Simulation summary

At the r2SCAN+rVV10 level, MgCr3O6 (R3) shows a ρ of 4.82 g/cm^3 and a cohesive energy of 5.52 eV per atom. At the DFT (r2SCAN) level, Ac1 Cr1 O6 Re1 (F-43m, no. 216) shows a ρ of 8.11 g/cm^3, an energy relative to competing phases of 90 meV atom⁻¹, a cohesive energy of 6.00 eV per atom and a DOS at the Fermi level of 0.20 per eV per atom. According to DFT (r2SCAN), Cu3 S3 Sc1 (P-31c, no. 163) has a ρ of 4.85 g/cm^3, an energy relative to competing phases of 10 meV atom⁻¹ and a cohesive energy of 4.45 eV per atom. According to hybrid DFT (HSE06), Na9 Nb1 O16 Sm6 (P2/m, no. 10) has a ρ of 5.33 g/cm^3 and an energy relative to competing phases of 30 meV atom⁻¹.